Task: estimate the DFT-r2SCAN result for Sn3NO4F3 [R3] (remark: doubtful).
Answer: hole mass (harmonic mean over directions) 3.538 m_e

Q: What does MS0 give for Mo2SSe2Te [R3m]?
A: The hole mass (harmonic mean over directions) is 0.984 m_e.

Q: What does TASK give for ZnCdN4F4 [C2/m] (remark: doubtful)?
A: The hole mass (harmonic mean over directions) is 5.401 m_e.

Task: estimate the TASK result for the beryllium zinc cadmium sulfide BeZnCd2S4 [P-42m].
Answer: hole mass (harmonic mean over directions) 0.539 m_e

Task: estimate the rVV10 result for Y4O4I3Br [Cm].
Answer: hole mass (harmonic mean over directions) 0.648 m_e, shear modulus (Hill average) 19.44 GPa, Young's modulus (Hill average) 50.21 GPa, highest zone-centre vibration of the computed cell 486.0 cm⁻¹, energy of mixing from YOBr and YOI in the R-3m structure 0.854 meV/atom and Poisson's ratio (Hill average) 0.291

Task: estimate the DFT-PBEsol result for RbLi2As [Fm-3m].
Answer: hole mass (harmonic mean over directions) 0.244 m_e

Task: estimate the DFT-r2SCAN result for Ga7P3As3Sb [R3m] (remark: doubtful: the gap is so narrow that the bands may be inverted).
Answer: hole mass (harmonic mean over directions) 0.179 m_e

Q: What does PBEsol+D3(BJ) give for the cesium magnesium zinc arsenide CsMg2Zn2As3 [Pmmm]?
A: The hole mass (harmonic mean over directions) is 0.239 m_e.

Q: What does DFT-r2SCAN give for In2Al2PSb3 [Pmm2] (remark: doubtful)?
A: The hole mass (harmonic mean over directions) is 0.157 m_e.

Q: What does DFT (LDA) give for the thallium lithium iodide Tl2Li3I5 [C2/m] (remark: doubtful: this method may have relaxed the cell to another structure than the given one)?
A: The hole mass (harmonic mean over directions) is 0.510 m_e, the shear modulus (Hill average) is 11.17 GPa, the Young's modulus (Hill average) is 29.34 GPa and the highest zone-centre vibration of the computed cell is 337.9 cm⁻¹.

Q: What does TASK give for the sodium indium iodide Na2InI3 [Immm]?
A: The hole mass (harmonic mean over directions) is 0.591 m_e.

Task: estimate the TASK result for KSr2SbO [P4/mmm].
Answer: hole mass (harmonic mean over directions) 0.396 m_e

Task: estimate the DFT-PBEsol result for Ge3Se5O [P1].
Answer: hole mass (harmonic mean over directions) 0.876 m_e, shear modulus (Hill average) 15.03 GPa, Young's modulus (Hill average) 37.53 GPa, highest zone-centre vibration of the computed cell 725.4 cm⁻¹, energy of mixing from GeO2 and GeSe2 in the P3121 structure 38.52 meV/atom and Poisson's ratio (Hill average) 0.249

Task: estimate the DFT-PBEsol result for the potassium mercury telluride K2HgTe [Fm-3m].
Answer: hole mass (harmonic mean over directions) 0.467 m_e, shear modulus (Hill average) 11.12 GPa, Young's modulus (Hill average) 27.48 GPa, elastic constant C11 28.12 GPa and elastic constant C12 11.98 GPa

Q: What does DFT (LDA) give for TlHCl2 [R-3m]?
A: The hole mass (harmonic mean over directions) is 2.362 m_e, the elastic constant C11 is 18.56 GPa, the elastic constant C12 is 17.61 GPa, the elastic constant C13 is 20.04 GPa and the elastic constant C33 is 29.71 GPa.

Task: estimate the DFT-r2SCAN result for Ba2Zn2O2SeTe [P3m1].
Answer: hole mass (harmonic mean over directions) 0.360 m_e

Task: estimate the DFT (LDA) result for PbCd4Te4Se [Imm2].
Answer: hole mass (harmonic mean over directions) 1.998 m_e

Q: What does DFT-r2SCAN give for the manganese cadmium selenide MnCd3Se4 [P-42m]?
A: The hole mass (harmonic mean over directions) is 0.420 m_e, the highest zone-centre vibration of the computed cell is 226.6 cm⁻¹ and the largest spin moment on one atom is 4.444 μB.

Q: What does DFT-PBEsol give for the calcium bismuth oxide CaBi2O6 [P-31m] (remark: doubtful)?
A: The hole mass (harmonic mean over directions) is 3.524 m_e.

Q: What does DFT-PBEsol give for CdZn2S2Te [P3m1] (remark: doubtful: the gap is so narrow that the bands may be inverted)?
A: The hole mass (harmonic mean over directions) is 0.186 m_e.

Q: What does DFT-r2SCAN give for Al4NP2As [Pm] (remark: doubtful: the gap is so narrow that the bands may be inverted)?
A: The hole mass (harmonic mean over directions) is 0.361 m_e.

Task: estimate the DFT-PBEsol result for BeCdGe2P4 [I-4].
Answer: hole mass (harmonic mean over directions) 0.224 m_e, shear modulus (Hill average) 48.02 GPa, Young's modulus (Hill average) 120.2 GPa, elastic constant C11 124.4 GPa and elastic constant C12 57.52 GPa

Task: estimate the DFT (LDA) result for GaAlTe3 [Cmc21].
Answer: hole mass (harmonic mean over directions) 0.461 m_e

Task: estimate the DFT-r2SCAN result for LiCa2SbO [P4/mmm].
Answer: hole mass (harmonic mean over directions) 0.147 m_e

Task: estimate the DFT-r2SCAN result for ordered Al0.75In0.25O [Amm2].
Answer: hole mass (harmonic mean over directions) 0.985 m_e and highest zone-centre vibration of the computed cell 725.0 cm⁻¹

Task: estimate the HLE17 result for Sr2TeF2 [I4/mmm].
Answer: hole mass (harmonic mean over directions) 0.750 m_e

Q: What does DFT-r2SCAN give for Zn2Cd3S3Te2 [R3m] (remark: doubtful: the gap is so narrow that the bands may be inverted)?
A: The hole mass (harmonic mean over directions) is 0.293 m_e.

Q: What does rVV10 give for Hg3As2Br2 [P-1]?
A: The hole mass (harmonic mean over directions) is 0.185 m_e, the shear modulus (Hill average) is 7.15 GPa, the Young's modulus (Hill average) is 19.43 GPa, the highest zone-centre vibration of the computed cell is 223.5 cm⁻¹ and the Poisson's ratio (Hill average) is 0.358.

Q: What does WC give for ordered Ga0.2Al0.8As [I-4m2]?
A: The hole mass (harmonic mean over directions) is 0.208 m_e.

Task: estimate the DFT-PBEsol result for CsTlTaSI5 [Imm2] (remark: doubtful).
Answer: hole mass (harmonic mean over directions) 0.854 m_e

Q: What does DFT-PBEsol give for the sodium mercury telluride Na2HgTe2 [I4/mmm] (remark: doubtful)?
A: The hole mass (harmonic mean over directions) is 0.727 m_e.

Q: What does rVV10 give for VBrCl [P3m1] (remark: not the ground state; doubtful)?
A: The hole mass (harmonic mean over directions) is 3.972 m_e.